DFT results

| Formula | Space group | Functional | Remark | Formation energy [eV per atom] |
|---|---|---|---|---|
| Fe4Mo3NbTi4 | P2/m | r²SCAN | - | 0.10 |
| Ga2HfY2 | P4/mbm | HSE06 | doubtful: it includes the strain energy of another functional's geometry | -0.54 |
| NbNiB2 | Pnma | r2SCAN+rVV10 | - | -0.69 |
| Ga10Fe2TaHf | I4/mmm | r²SCAN | - | -0.16 |
| RuTi5 | P4/mmm | MS1 | doubtful: it includes the strain energy of another functional's geometry | -0.24 |
| Ga2NiIr2Ti3Si | Amm2 | optB86b-vdW | doubtful: it includes the strain energy of another functional's geometry | -0.79 |
| RhCuRu4Ti6 | I4/mmm | SOGGA | - | -0.62 |
| Pt3NiSc4Se14 | R-3m | PBEsol | - | -0.86 |